DFT results

Formula; Symmetry; System; Method; Remark; Density-of-states mass of the holes in HSE06 [mₑ]
AgAl3As2Te2; P-4m2; -; HSE06 with spin-orbit coupling where it matters, at 300 K; -; 1.14
Ag3GeP7; P21/m; -; HSE06 with spin-orbit coupling where it matters, at 300 K; -; 1.00
AlZnAsS; Pmn21; -; HSE06 with spin-orbit coupling where it matters, at 300 K; -; 1.20
MgSnP2; I-42d; -; HSE06 with spin-orbit coupling where it matters, at 300 K; -; 0.68
ZnTe; F-43m; -; HSE06 with spin-orbit coupling where it matters, at 300 K; -; 0.72
SnAg3As7; P21/m; -; HSE06 with spin-orbit coupling where it matters, at 300 K; -; 1.14
zinc-blende boron monoarsenide; -; -; HSE06 with spin-orbit coupling where it matters, at 300 K; -; 0.55
AgZn2GaSe4; I-42m; -; HSE06 with spin-orbit coupling where it matters, at 300 K; -; 0.77
OsSbS; P21/c; -; HSE06 with spin-orbit coupling where it matters, at 300 K; -; 2.20
Ba3BO3As; P63/mmc; carriers: holes; HSE06 with spin-orbit coupling where it matters, at 300 K; -; 3.56
CuAl3P2Se2; P-4m2; -; HSE06 with spin-orbit coupling where it matters, at 300 K; -; 1.26
SmAgZnP2; P3m1; -; HSE06 with spin-orbit coupling where it matters, at 300 K; without spin-orbit coupling; 0.50